monoclinic HgCd2Se3 (Cc), Se_i center, in the growth that favours it most
functional: r2SCAN+rVV10 with HSE06 band edges
midgap formation energy: 1.54 eV

orthorhombic Ba4Ru3O10(001) (Cmce), terminated by half a plane of O, with RuO2 beneath
functional: r2SCAN meta-GGA
mean of the two principal surface stresses (tension positive): 0.6 N/m